Calculated properties

| compound | case | method | remark | result |
|---|---|---|---|---|
| a regular O atom near the interface of amorphous Al2O3 on bixbyite In2O3(001) | 0.0 Å into the amorphous Al2O3 from interface 2, total charge +1, reaction: O-H → H on another O, sought towards the channel's middle | r2SCAN + transition-state theory with a kT/h prefactor | one path at one site in one model; the products have a lower arrangement; not checked against measurements | log10 of the ZPE-corrected reverse rate constant in s⁻¹ at 125 °C 2.0; log10 of the ZPE-corrected reverse rate constant in s⁻¹ at 400 °C 6.7 |
| pair of neutral As and Cs atoms in vacuum | lowest electronic state found, relative to the separated-atom limit | scalar-relativistic LDA | not checked against measurements | energy relative to the separated atoms at R = 0.7 Å 874.5 eV; energy relative to the separated atoms at R = 0.8 Å 529.9 eV; energy relative to the separated atoms at R = 0.9 Å 329.5 eV; energy relative to the separated atoms at R = 1 Å 213.3 eV; energy relative to the separated atoms at R = 1.1 Å 142.5 eV; energy relative to the separated atoms at R = 1.2 Å 96.66 eV |
| amorphous SiO2 with 4.1 OH per nm² | TiI4 adsorbed, 1.45 nm² cell, gas at 10 Pa | transition-state theory on rev-vdW-DF2//r2SCAN+rVV10 | not checked against measurements; one patch of a glass that a learned potential made; the slab has a lower form | log₁₀ of the equilibrium fractional surface coverage of the undissociated molecule at 250 °C, reactions excluded -9.6 |
| the reaction MoO2* → MoO* + O* on Mo(321) precovered with 16.2 Si per nm² | 1.11 nm² cell | r2SCAN+rVV10//rev-vdW-DF2 | this method puts whole depositions too far uphill; the surface itself rearranges | reaction energy relative to isolated adsorbed species, without coadsorbate interactions 0.08 eV |